{"compound": "FeCoNi₆ intermetallic", "space_group": "P4/mmm", "method": "PBE", "near-Fermi-level density of states (DOS, window half-width ≈ 0.2 eV) [states/eV per atom]": 1.272, "spin polarization P close to the Fermi level [%]": -76.69, "maximum local spin moment [μB]": 2.873}
{"compound": "GaAl₂As₂Sb", "space_group": "P3m1", "method": "PBEsol", "G_VRH [GPa]": 34.78, "isotropic Young's modulus in the Voigt–Reuss–Hill (VRH) scheme [GPa]": 88.03, "c11 [GPa]": 113.3, "c12 [GPa]": 38.82, "c13 [GPa]": 32.92, "c33 [GPa]": 127.4}